Calculated properties

Compound, Symmetry, Functional, Result
BaAg₂AuZn, #44, DFT-r2SCAN, elastic constant (C44) 11.7 GPa; elastic constant (C55) 10.1 GPa; elastic constant (C66) 6.5 GPa
La₄PdSe₂S, #10, r2SCAN+rVV10, elastic constant (C46) 11.8 GPa